{"compound": "cluster of 6 Cu atoms on bare CoSi2(111) ending in Si-Co-Si", "system": "lowest-energy structure found, unreacted with the surface", "method": "r2SCAN+rVV10", "remark": "this method missed its lab check", "energy gain per atom on clustering of isolated adatoms (positive if clustering is favourable) [eV]": -0.58, "E_f/atom, referenced to the bulk metal [eV]": -0.06, "binding energy per atom relative to free atoms (positive = bound) [eV]": 4.20, "energy cost of dividing into two surface-bound clusters with 3 and 3 atoms [eV]": -0.52}